First-principles data

DFT-r2SCAN predicts that Cd2SSe in P3m1 has a mass density of 5.133 g/cm3 and an average nearest-neighbor distance of 2.577 Å. rVV10 predicts that monoclinic Pb₄SSeTe₂ in Pm, No. 6 has a mass density of 7.455 g/cm3, an average nearest-neighbor distance of 3.008 Å, a cell length a of 4.577 Å, a length of lattice vector b of 4.496 Å, a unit cell dimension c of 12.94 Å and a β angle of the conventional unit cell of 90.44 deg. PBE+D3(BJ) predicts that trigonal Re₂W₂S₃Se₅ in P3m1, No. 156 has a mass density of 9.154 g/cm3, an average nearest-neighbor distance of 2.463 Å, a cell length a of 3.214 Å, a unit cell dimension c of 24.96 Å and a mean Re-site bond distance (CN = 6) of 2.470 Å. DFT-PBEsol predicts that orthorhombic VSbO₂Se₂ in Cmmm, No. 65 has a mass density of 5.892 g/cm3, an average nearest-neighbor distance of 2.126 Å, a cell length a of 6.457 Å, a length of lattice vector b of 9.137 Å, a unit cell dimension c of 3.465 Å and a mean Sb-site bond distance (CN = 4) of 2.208 Å. PBE+D3(BJ) predicts that tetragonal GeTe₂ in P4₂/nmc, No. 137 has a mass density of 5.931 g/cm3, an average nearest-neighbor distance of 2.663 Å, a cell length a of 4.125 Å, a unit cell dimension c of 10.79 Å and a mean Te-site bond distance (CN = 2) of 2.663 Å. DFT-r2SCAN gives Mg3Se2Te in P3m1 a mass density of 3.463 g/cm3, an average nearest-neighbor distance of 2.608 Å, a cell length a of 4.323 Å, a unit cell dimension c of 10.62 Å and a mean Mg-site bond distance (CN = 4) of 2.653 Å. DFT-PBEsol predicts that trigonal NbTi₂N₃ in P-3m1, No. 164 has a mass density of 6.574 g/cm3, an average nearest-neighbor distance of 2.117 Å, a cell length a of 3.006 Å, a unit cell dimension c of 7.444 Å and a mean Ti-site bond distance (CN = 6) of 2.110 Å. rev-vdW-DF2 gives hexagonal GeSiC₂ in P-6m2, No. 187 (P-6m2 configuration, 50% heteroatomic pairs) a mass density of 3.537 g/cm3, an average nearest-neighbor distance of 1.812 Å, a cell length a of 6.332 Å and a unit cell dimension c of 6.746 Å.